{"formula": "Naples yellow", "sg": "Ima2", "case": "at 600 kelvin", "xc": "DFT (r2SCAN)", "lattice thermal conductivity (a) [W/(m K)]": 1.4, "lattice thermal conductivity (b) [W/(m K)]": 1.1, "lattice thermal conductivity (c) [W/(m K)]": 1.1}
{"formula": "RuGaSbO6", "sg": "P4_2nm", "case": "at 300 kelvin", "xc": "DFT (r2SCAN)", "median free path (heat carriers) [nm]": 90, "median speed (heat carriers) [km/s]": 3.9, "median lifetime (heat carriers) [ps]": 18}
{"formula": "bismuth scandate", "sg": "C2/m", "xc": "DFT (r2SCAN)", "energy of formation [eV per atom]": -2.53}
{"formula": "CdZnSe2", "sg": "I-42d", "case": "holes", "xc": "HSE06+SOC", "Seebeck coefficient at 600 K (doping 1e+18 per cm³) [μV/K]": 600, "Seebeck coefficient at 600 K (doping 1e+19 per cm³) [μV/K]": 403, "Seebeck coefficient at 600 K (doping 1e+20 per cm³) [μV/K]": 216, "Seebeck coefficient at 600 K (doping 1e+21 per cm³) [μV/K]": 87}
{"formula": "ordered In0.5Al0.5Se", "sg": "C2/c", "case": "n-type carriers", "xc": "HSE06+SOC", "Seebeck coefficient at 300 K (doping 1e+18 per cm³) [μV/K]": -332, "Seebeck coefficient at 300 K (doping 1e+19 per cm³) [μV/K]": -152, "Seebeck coefficient at 300 K (doping 1e+20 per cm³) [μV/K]": -46}
{"formula": "AgSbTeO6", "sg": "P-31c", "xc": "r2SCAN+SOC", "remark": "The undoped crystal's own electrons and holes change the coefficient by 10 μV/K or more up to 10¹⁸ per cm³ at 600 K and up to 10²⁰ at 900 K, and the second set's often at heavier doping and lower temperature too. Those values, of which some even have their sign reversed, hang on the gap, and on giving electrons and holes the same relaxation time. r2SCAN usually makes a gap too narrow. HSE06 gives these bands a gap of 1.85 eV", "undoped conductivity over relaxation time (600 K) [×10¹⁸ per Ω m s]": 0.028, "undoped conductivity over relaxation time (900 K) [×10¹⁸ per Ω m s]": 0.37}
{"formula": "Zn2S2O7", "sg": "P-1", "case": "at 300 kelvin", "xc": "DFT (r2SCAN)", "frequency below which heat is carried in 100 nm grains (50%) [cm-1]": 51, "frequency below which heat is carried in 100 nm grains (90%) [cm-1]": 267}
{"formula": "TiCoY2O6", "sg": "P2_1/c", "xc": "r2SCAN+U", "highest phonon frequency [cm-1]": 695, "mean phonon frequency [cm-1]": 340, "Debye temperature of the mean phonon frequency [K]": 651, "widest phonon gap [cm-1]": 29, "zero point energy [meV/atom]": 63.2, "isochoric specific heat at 298 K [J/(g K)]": 0.515}
{"formula": "BiCaO3", "sg": "R3", "xc": "DFT (r2SCAN)", "highest polar longitudinal frequency [cm-1]": 594}
{"formula": "ZrSiO4", "sg": "I41/amd", "xc": "DFT (r2SCAN)", "rms displacement along one axis at 298 K (Zr) [Å]": 0.052, "rms displacement along one axis at 298 K (Si) [Å]": 0.054, "rms displacement along one axis at 298 K (O) [Å]": 0.073}
{"formula": "SnFeBi2O6", "sg": "P2_1/c", "xc": "r2SCAN+U", "highest phonon frequency [cm-1]": 607, "highest longitudinal phonon frequency at gamma [cm-1]": 597, "mean phonon frequency [cm-1]": 280, "Debye temperature of the mean phonon frequency [K]": 537, "widest phonon gap [cm-1]": 0, "zero point energy [meV/atom]": 52.0}
{"formula": "Nb3Cr3C", "sg": "Fd-3m", "xc": "r2SCAN+SOC", "remark": "The undoped crystal's own electrons and holes change the coefficient by 10 μV/K or more up to 10²¹ per cm³ at 300 K, up to 10²¹ at 600 K and up to 10²¹ at 900 K, and the second set's often at heavier doping and lower temperature too. Those values, of which some even have their sign reversed, hang on the overlap, and on giving electrons and holes the same relaxation time. r2SCAN can close a real gap. HSE06 gives these bands no gap", "undoped carriers of each sign (300 K) [per cm³]": 2.6e+20, "undoped carriers of each sign (600 K) [per cm³]": 6.3e+20, "undoped carriers of each sign (900 K) [per cm³]": 1.3e+21}
{"formula": "PtP2O6", "sg": "Pmna", "case": "p-type transport", "xc": "r2SCAN+SOC", "remark": "The holes are so heavy that they may hop rather than move in bands, which the calculation assumes", "highest power factor over relaxation time (300 K) [×10¹⁰ W/(m K² s)]": 13, "highest power factor over relaxation time (600 K) [×10¹⁰ W/(m K² s)]": 14, "highest power factor over relaxation time (900 K) [×10¹⁰ W/(m K² s)]": 13}
{"formula": "OsSbTe", "sg": "P2_1/c", "case": "p-type transport", "xc": "HSE06+SOC", "highest power factor over relaxation time (300 K) [×10¹⁰ W/(m K² s)]": 15, "highest power factor over relaxation time (600 K) [×10¹⁰ W/(m K² s)]": 34, "highest power factor over relaxation time (900 K) [×10¹⁰ W/(m K² s)]": 42}
{"formula": "lithium magnesium alanate", "sg": "P2_1/c", "xc": "DFT (r2SCAN)", "electronic permittivity": 2.80, "ionic permittivity": 3.07, "refractive index": 1.67, "birefringence": 0.006, "reflectance below the gap": 0.064, "electronic polarisability [Å³ per formula unit]": 18.7}
{"formula": "Zr2ZnSrN4", "sg": "Cmcm", "case": "at 300 kelvin", "xc": "DFT (r2SCAN)", "frequency below which heat is carried in 100 nm grains (50%) [cm-1]": 111, "frequency below which heat is carried in 100 nm grains (90%) [cm-1]": 317}